Computed values

(110)-oriented Ag3Cu7 surface (Pmmm), 4.0 Å thick film; DFT-PBEsol (remark: doubtful: the cells may differ in a second way, such as a distortion that only some of them made, so their differences needn't come from the stated change); electron work function: 4.62 eV
(10-10)-oriented Nb2Cu3Al surface (P6_3/mmc), 8.5 Å thick film; DFT-PBEsol; electron work function: 4.04 eV
Mg4La2AuAg (Amm2), (110) surface, 9.9 Å film; WC; electron work function: 2.88 eV
(001)-oriented Sr3MgIn surface (Cmcm), 11.5 Å thick film; DFT-HSE06; electron work function: 2.85 eV
(001)-oriented PbTe2 surface (Pa-3), 3.8 Å thick film; HSEsol (remark: doubtful); electron work function: 4.24 eV
PdNiSn (P21/m), (100) surface, 7.7 Å film; DFT-PBEsol; electron work function: 4.50 eV
InCu3Au4Sn4 (C2/m), (100) surface, 6.6 Å film; r²SCAN+SOC (remark: doubtful: the k-mesh, or the interpolation on it, may be too coarse); electron work function: 4.37 eV
(100)-oriented CaPdCuGa2 surface (I-4m2), 6.4 Å thick film; DFT-HSE06; electron work function: 3.74 eV
Cu2SiS3, (010) film, about 11 Å thick (on the ordered crystal's own axes), with Te for the outermost S; WC; electron work function: 3.59 eV
(110)-oriented Y4CoAg surface (C2/c), 13.5 Å thick film; DFT (LDA); electron work function: 3.37 eV
(001)-oriented pyrite-type lithium superoxide surface, 7.2 Å thick film; r²SCAN+D4; electron work function: 5.70 eV
Mg2Cu3P (P63/mmc), (10-10) surface, 12.9 Å film; DFT-PBEsol (remark: doubtful); electron work function: 3.87 eV
HfPtPb, (110)-oriented film, t ≈ 11 Å, outermost Pb atoms replaced with Sn; DFT-r2SCAN; electron work function: 4.41 eV
(100)-oriented Hf4MoGe3 surface (I4/mcm), 10.4 Å thick film; DFT-HSE06; electron work function: 4.05 eV
(100)-oriented TiMo2Al2 surface (P4/mbm), 10.1 Å thick film; r²SCAN+SOC; electron work function: 4.22 eV
(10-11)-oriented VSn surface (P6/mmm), 7.6 Å thick film; DFT (LDA); electron work function: 4.66 eV
(110)-oriented Zr4NbZn5 surface (P4/mmm), 9.5 Å thick film; HSEsol; electron work function: 4.21 eV
(0001)-oriented Sc3Ga surface (P6_3/mmc), 9.8 Å thick film; r²SCAN+SOC; electron work function: 3.73 eV
(110)-oriented NiCuAl2 surface (Fm-3m), 4.1 Å thick film; HISS (remark: doubtful); electron work function: 4.76 eV
(11-20)-oriented MgYRh4Sb2 surface (R-3m), 8.9 Å thick film; DFT-r2SCAN; electron work function: 3.99 eV
(010)-oriented Ca6Pt5Ag surface (Cmmm), 22.0 Å thick film; DFT-PBEsol; electron work function: 2.92 eV
(100)-oriented Hf8Al surface (I4/mmm), 9.4 Å thick film; DFT-PBEsol; electron work function: 3.52 eV
(0001)-oriented Ti2Pd2Sn surface (R-3m), 14.2 Å thick film; vdW-DF (remark: doubtful); electron work function: 3.34 eV
(10-10)-oriented BaRhPt2Ga4 surface (R-3m), 6.1 Å thick film; DFT-PBEsol; electron work function: 3.85 eV